DFT results

Formula	Space group	System	Theory	Remark	Result
CsCl-type NiAl(110) / 4 atomic planes of bcc Ta(110) / CsCl-type NiAl(110) junction	-	listed from the bottom up, matched at 4:6:4 surface cells, each crystal's close-packed rows turned from the last one's by 16° then 16°	PBEsol + Landauer transport	the same calculation in r2SCAN missed its lab check on sharp joins of pure metals; an idealized interface	RA product 1.85 fΩ m²; ⟨R⟩, average electron reflection probability 65.6 %; Landauer–Büttiker conductance per unit area 0.3538 ×10¹⁵ S/m²
clean Si(001)-2×1	-	band of the rock of BH2 bonded to two Ge (one mode per cell) at the reacting site after the step BH3(g) → BH2* + H* (at the two atoms of one dimer (bare Ge and bare Ge)), 2.4 nm² cell	r2SCAN+rVV10	the product may have lower forms	contribution of the assigned motion to the band 79 %
Y$_3$Al$_5$O$_{12}$ garnet	-	Sb incorporated on the Al sublattice (SbAl), at the 16a Wyckoff position with 6 O nearest neighbours, average distance 1.92 Å	HSE06	the host's gap may be too narrow	(0/2+) charge transition level above the VBM 4.14 eV; (0/2+) charge transition level below the CBM 2.16 eV
the reaction CH3O* → HCHO* + H* on Al/Sc-terminated Al3Sc(111)	-	-	rev-vdW-DF2	this method missed its lab check	activation barrier relative to the adsorbed reactant 1.27 eV
non-crystalline TiO$_2$ with 4.1 surface OH groups per square nanometer	-	reaction O-H* + MoO2Br2 → O-MoO2Br* + HBr, slab cell with a surface area of 1.46 nm²	r2SCAN+rVV10	one patch of a glass that a learned potential made	product-state length of the newly formed Mo–O bond 2.05 Å
(001) TiO$_2$/HfO$_2$ SL (anatase)	-	2 and 2 cation planes in turn, stress-free, space group P21/m, the ideal anatase cell's axes a ≤ b, single domain at 0 K and fixed strain	LDA	the same calculation in r2SCAN+rVV10 missed its lab check	out-of-plane dielectric constant between fields of ±1 MV/cm 16.5; P(1 MV/cm) − P(0) normal to the layers 1.37 μC cm⁻²; capacitive energy density with an electric field of 1 MV/cm across the layers 0.69 J/cm³
aqueous conversion of [ReO2(O2)(OH)(H2O)] (roughly octahedral, singlet, ligand bound by 2 O) to [ReO3(HO2)(H2O)] (trigonal bipyramidal, singlet, ligand bound by 1 O, protonated at O)	-	balanced by liquid water; ligand, in any protonation state: peroxide	LC-ωPBE-D3(BJ)/SMD//B3LYP-D4 with no outer waters	not checked against measurements	standard free energy change ΔG° at 25 °C 9.3 kJ mol⁻¹
amorphous InGaZnO4 of low density (4.75 g/cm³)	-	In atom (bonded to 5 O; 3.95 Å from the defect) at interstitial H (charge -1; as H on metal; nearest metals Ga at 1.6 Å, In at 2.2 Å, Zn at 3.5 Å, Zn at 3.8 Å and In at 4.0 Å)	r2SCAN	such values missed their lab check, which had only other elements; a learned potential made the glass; usually not the lowest form at this charge	nuclear quadrupole interaction constant C_Q(¹¹⁵In) 403 MHz; electric-field-gradient (EFG) asymmetry η 0.38
amorphous InGaO_x (In/Ga = 3/1)	-	In atom (neighbours O at 2.17, 2.20, 2.23, 2.27, 2.30 and 2.39 Å; H at 1.97 Å; nearest metal In at 3.28 Å; 1.97 Å from the defect) at an O vacancy holding two H (charge 0; as two H on metals; the missing O was bonded to 3 In; nearest metals In at 1.9 Å, In at 2.1 Å, In at 2.1 Å, In at 3.7 Å and In at 3.7 Å)	r2SCAN	not checked against measurements; a learned potential made the glass; with the core hole its sign may differ	In 1s XPS binding energy shift (initial-state approximation) referenced to the mean of all In sites in the defect-free film 0.36 eV; In 1s binding energy shift without final-state effects, relative to the same atom in the absence of the defect 0.53 eV
polar orthorhombic (Pca21) HfO2	-	clamped to the polar phase's (111) plane at -3% biaxial strain, in its own lowest orientation	r2SCAN+rVV10	-	mean atomic charge of Hf from Bader analysis 2.72 e; mean atomic charge of O from Bader analysis -1.36 e
CH$_3$NCH$_2$* → CH$_3$NCH* + H* on Al/Ir-terminated IrAl(110)	-	-	rev-vdW-DF2	this method missed its lab check; the saddle has no imaginary mode on a rigid slab	activation barrier relative to the adsorbed reactant 0.50 eV; transition-state energy relative to the gas-phase reactant -1.16 eV
Cp adsorbed on Al-terminated θ-CuAl2(001) precovered with 10.9 Al per nm²	-	lateral cell area: 1.46 nm²	rev-vdW-DF2	this method missed its lab check on clean surfaces	ΔE$_{form}$ (ref. CH$_4$(g) and H$_2$(g)) 4.97 eV; ΔE$_{ads}$ relative to the clean surface (positive = weaker adsorption) -0.02 eV
initially bare monoclinic ZrO2(-111), after adsorbing 1.5 HBr per nm²	-	reaction HBr(g) → HBr(surface, split or whole), 1.33 nm² cell	RPA@PBEsol//r2SCAN+rVV10	not checked against measurements	coverage-averaged reaction energy, 0 → this coverage -2.01 eV
elementary step Ta(NH)F$_2$* → Ta(HF)NF* on the N termination of ε-TaN(10$\bar{1}$1)	-	-	harmonic transition-state theory on rev-vdW-DF2	this method missed its lab check on barriers	log10(k$_f$/s⁻¹) at 200 °C -8.3; log10(k$_f$/s⁻¹) at 300 °C -4.3; log10(k$_f$/s⁻¹) at 400 °C -1.6; log10 of the reverse rate coefficient in s⁻¹ at 300 °C 9.9
a free-standing (0001) film of 3 cation layers cut from wurtzite (P63mc) GaN	-	2×2 cell, with 3 × (F⁻ added on the positive face and H⁺ added on the negative face) per 35 Å² cell	r2SCAN+rVV10	not checked against measurements; rough, as the bare film leaves this phase	formation energy per pair of surface charges from the clean film and HF (negative when energetically favoured) -2.764 eV
gas-phase dissociation HfCp2H⁺ → HfCpH⁺ + Cp	-	-	ωB97M-V//ωB97X-D3(BJ)	not checked against measurements	reaction energy for dissociation at 0 K 5.45 eV
silicon oxycarbide (amorphous, 9 at% C, 0 at% H, model formula Si$_{42}$C$_{10}$O$_{64}$)	-	reaction Si-O + NH3 → Si-NH2 + H-O of one molecule with one Si-O bond, for one 1.67 Å Si–O bond chosen for its low-energy transition state, attacked Si coordinated by 4 O, leaving O by 2 Si, Si–O–Si angle 158°	transition-state theory on r2SCAN+rVV10	not checked against measurements; the glass is a bond-switching model; other bonds change too; no tunnelling or back reaction	log₁₀ k$_{eff}$ (effective rate per bond in s⁻¹, equilibrium with 1 bar gas, 400 °C) 7.0; log₁₀ k$_{eff}$ (effective rate per bond in s⁻¹, equilibrium with 1 bar gas, 900 °C) 6.5
reaction Rh(CH2CHCH2)(CO)2(g) + 1/4 N2H4(g) → Rh(s) + CH3CHCH2(g) + 2 CO(g) + 1/4 N2(g)	-	-	optB88-vdW//rev-vdW-DF2	this method missed its lab check, putting depositions too far uphill	reaction energy (electronic) 0.54 eV; free energy change of the reaction at 200 °C, 1 bar of each gas -0.95 eV; free energy change of the reaction at 300 °C, 1 bar of each gas -1.23 eV; free energy change of the reaction at 400 °C, 1 bar of each gas -1.50 eV
cubic gallium monophosphide	-	La incorporated on the Ga sublattice (LaGa), neutral defects, 1 × 10²⁰ cm⁻³, 300 K, RTA	r2SCAN + T-matrix and Boltzmann transport	this method missed its lab check; rough, as an atom is too loosely held to be harmonic	frequency at which the cumulative κ$_L$ reaches 50% of its total 2.2 THz; phonon mean free path at 50% cumulative thermal conductivity 110 nm
a shorted capacitor of tetragonal (P4mm) PbTiO3 (001) between VN(001) electrodes	-	17 cation planes thick, ending in PbO, rock-salt VN strained to fit the film, abrupt single-domain model	PBEsol on r2SCAN+rVV10 geometries	the same calculation in HSE06 missed its lab check; the electrode is strained by up to 5.3%; carriers spilled into the film in r2SCAN+rVV10, so barriers and fields reflect a pinned band edge, not the interface	n-type Schottky barrier with polarisation pointing away from the interface -0.11 eV; electron Schottky barrier height with polarization pointing toward the interface -0.05 eV; E$_F$ − E$_V$ at the interface that the polarisation points away from 1.82 eV; Schottky barrier for holes Φ$_{Bp}$ (P toward the contact) 1.76 eV
wurtzite aluminium nitride	P6$_3$mc, hexagonal	As incorporated on the Al sublattice (AsAl), isotropic average, with 1e20 neutral defects per cm³	HSE06 (partly with r2SCAN force constants) + T-matrix and Boltzmann transport	the same calculation in r2SCAN missed its lab check	lattice thermal conductivity at room temperature with defect scattering from the mass difference only 182 W m-1 K-1; lattice thermal conductivity at room temperature with defect scattering from force-constant changes only 149 W m-1 K-1
bridged organosilica glass (SiCOH) with 25% CH$_2$ and 75% O bridges (simulated as Si$_{32}$C$_{16}$O$_{48}$H$_{32}$)	-	reaction Si-C + HF → Si-F + H-C of one molecule with one Si-C bond, at the bond site of the lowest-energy saddle point identified	r2SCAN on r2SCAN+rVV10 geometries	barely checked against measurements; the glass is a bond-switching model; probably about 0.2 eV too low, to judge by coupled cluster on molecules	activation energy relative to the molecule's lowest-energy state next to the bond 1.60 eV
gaseous Mo(NtBu)2(OH)⁻	-	anion of: bis(tert-butylimido)(hydroxo)molybdenum	ωB97M-V//ωB97X-D3(BJ)	-	spin multiplicity of the ground state 1
N-vacancy center plus extra H in the near-interface region of the Si$_3$N$_4$/Si(001) structure	-	distance from interface 1 into the Si: 0.1 Å	TASK	one site in one model; one charge is only metastable; includes a wider rearrangement of the stack; the same calculation in HSE06 missed its lab check	E$_t$ − E$_v$ (+2/+1), Si -0.38 eV; E$_t$ − E$_v$ (+1/0), Si -0.52 eV